Formula; Symmetry; Case; Method; Remark; Result
In2Al3P5; R3m; -; PBEsol; -; "shear sound speed (polycrystalline) 3.369 km/s; Debye temperature from elastic constants 396.9 K"
MnHfAs₂O₈; I4̄m2; V(As)⁰ (site 1 of 2), vs. pure elements, 36 atoms/cell; HSE06; "not the ground state; doubtful: it includes the strain energy of another functional's geometry"; defect formation energy 9.28 eV
Ni₃InSnS₂; R3̄m; Sn(In)⁰, 28-atom simulation cell; optB88-vdW; -; density of states within about 0.4 eV of the Fermi energy 0.510 states/eV per atom
SrYAgSe₃; P2₁/m; V(Sr)⁰, 24-atom simulation cell; PBEsol; -; "calculated widest DOS gap near the Fermi level E_F 0.944 eV; calculated E_LUMO − E_HOMO 0.000 eV"
CdGaAsS; R3m; -; HSE06; -; calculated energy gap 1.35 eV
Mg₂SeI₂; -; Cl(Se) in a sheet, substitution level 1/9; r²SCAN+D3(BJ)-ATM; -; workfunction 3.16 eV
MgTiAu₄; Cmmm; (010) surface plane, 12.9 Å thick layer; WC; -; density of states within about 0.2 eV of the Fermi energy 0.718 states/eV per atom
α-As; -; Sn(As), substitution level 1/54; r²SCAN+D3(BJ); -; calculated E_LUMO − E_HOMO 0.000 eV
alpha-Y₂Si₂O₇; -; V(O)⁰ (site 10 of 14), vs. pure elements, 44 atoms/cell; r²SCAN+rVV10; doubtful: it includes the strain energy of another functional's geometry; defect formation energy 6.37 eV
Pu₂Pt; Pnma; -; PBEsol; -; softest optical mode frequency at q = 0 (negative if unstable) 30.33 cm^-1
Pt₅Al; Cmmm; (010) surface plane, 11.7 Å thick layer; BEEF-vdW; -; workfunction 5.65 eV
WRu₅Si₄; P4/mmm; -; r²SCAN; -; heat of formation -0.55 eV per atom
ordered Mg₀.₅Cd₀.₅I₂; P2/m; isolated sheet, 1-layer slab; r²SCAN+D3(BJ); -; calculated energy gap 2.77 eV
ordered PbSnSTe₀.₂₅Se₀.₇₅; Cm; -; r²SCAN; doubtful: the cells may differ in a second way, such as a distortion that only some of them made, so their differences needn't come from the stated change; PbSnSSe–PbSnSTe mixing energy (R3̄m endmembers as reference) 0.975 meV/atom
CrTi2ZrN4; R3m; (11-20) surface, 7.6 Å film; PBEsol; -; "average distance from each atom to its closest neighbor 2.012 Å; slab thickness d between the centres of the outermost atoms 6.223 Å; min. internuclear distance 1.894 Å"
MnBiS₂Br; C2/m; (100) surface plane, 18.7 Å thick layer; HSE06; not the ground state; net spin moment 1.00 μB per atom
Cu3Au-type CrPt₃; -; Hf(Pt), substitution level 1/24; MS1; -; "density of states within about 0.4 eV of the Fermi energy 0.871 states/eV per atom; spin polarization P close to the Fermi level 56.58 %; largest local spin magnetic moment μ_spin 3.078 μ_B"
Ag₂GeTe₃; Cc; Ga(Ge), substitution level 1/6; LDA; doubtful: it includes the strain energy of another functional's geometry; energy of substitution -0.76 eV
SnHg₃Se₄; I4̄2m; (100) surface plane, 12.5 Å thick layer; WC; -; E_vac − E_VBM 4.82 eV
Y₆AsSb₅; C2/m; Y(Sb)⁰ (site 2 of 3), 36-atom simulation cell; PBEsol; -; density of states within about 0.4 eV of the Fermi energy 0.339 states/eV per atom
FeSi; Pm3̄m; Au(Fe), substitution level 1/16; r²SCAN; doubtful; energy of substitution 4.16 eV
NiAs-type MgTe; -; Ge(Te), 4.17% Ge-doped; r²SCAN; -; net magnetic moment of the simulation cell (spin only) 2 μ_B
SrPbHf₂O₆; Imm2; V(O)⁰ (site 2 of 3), vs. pure elements, 30 atoms/cell; r²SCAN; -; defect formation energy 6.23 eV
ZrTiF6; R-3m; -; r²SCAN; doubtful: the cell isn't fully relaxed; "density of states within about 0.4 eV of the Fermi energy 0.329 states/eV per atom; largest local spin magnetic moment μ_spin 1.392 μ_B"
HfNb₂AlC₂; P6₃/mmc; V(Hf)⁰, 48-atom simulation cell; HSE06; -; density of states within about 0.4 eV of the Fermi energy 0.240 states/eV per atom
YZr5N6; C2/m; neutral H interstitial, 36-atom cell, from the pure elements; SG4; doubtful: it includes the strain energy of another functional's geometry; defect formation energy 1.18 eV
SrMo₁₅; R3̄m; well-separated dopants; r²SCAN; -; density of states within about 0.4 eV of the Fermi energy 0.622 states/eV per atom
Sc₆As₂S; C2/m; -; HSE06; -; average volume per atom 20.3 Å³ per atom
PdRh₃Ni₄As₂P₂; I4mm; -; PBEsol; -; heat of formation -0.55 eV per atom
Ba₃As₂Sb; P6̄2m; -; r²SCANh; -; calculated energy gap 0.89 eV
La₄Ni₃Bi₈; P4̄m2; Pb(Bi) (site 2 of 4), substitution level 1/16; r²SCAN+rVV10+SOC; doubtful: it includes the strain energy of another functional's geometry; energy of substitution 0.36 eV
LaRhAsO; P4/nmm; V(As)⁰, 32-atom simulation cell; PBEsol+DMFT; -; "largest screened d-shell local moment in the paramagnetic phase 0.067 μ_B; highest instantaneous on-site magnetic moment of the d electrons 1.212 μ_B"